DFT results

| Compound | Space group | System | Functional | Remark | Ionization potential [eV] | expt. |
|---|---|---|---|---|---|---|
| AlN₃Sc₂ | - | thin film exposing the (001) face, about 13 Å thick, with indium in place of the outermost scandium | AM05 | - | 3.3 | - |
| alpha-quartz SiO2 | P3221 | (0001) surface, 12.7 Å film | PBEsol | - | 8.4 | SiO2 (amorphous): ionisation energy 9.4 eV |
| AsNa₃S₄ | I4̄3m, no. 217 | (0 0 1) face, d_slab = 17.5 Å | PBEsol | - | 5.9 | - |
| AlGaInSb₃ | Imm2, no. 44 | (1 0 0) face, d_slab = 8.9 Å | PBE+D3 | - | 4.6 | - |
| GaInS₃ | Cm, no. 8 | (0 1 0) face, d_slab = 7.7 Å | HSE06@PBE | - | 7.1 | - |
| Sn3ZnO4 | Pmm2 | sheet, 2 layers | LDA | doubtful | 4.9 | - |
| Mg₂O₃Zn | C2/m, no. 12 | (1 0 0) face, d_slab = 6.4 Å | PBE+D3(BJ) | - | 5.3 | - |
| S₂Ti | - | two-dimensional crystal | PBE | - | 5.8 | - |
| BaO₆SrZr₂ | I4̄2m, no. 121 | (1 0 0) face, d_slab = 8.8 Å | PBE | - | 5.7 | - |
| As₃P | R3̄m, no. 166 | (101̄1) face, d_slab = 5.4 Å | PBEsol | - | 4.0 | - |
| WZ AlAs | - | (112̄0) face, d_slab = 8.0 Å | RPBE+D3 | - | 5.4 | AlAs (F-43m): ionisation energy 6 eV |
| Ge₃Si₂Sn | P3m1, no. 156 | (112̄0) face, H-terminated 8.1 Å slab | LDA | - | 4.6 | - |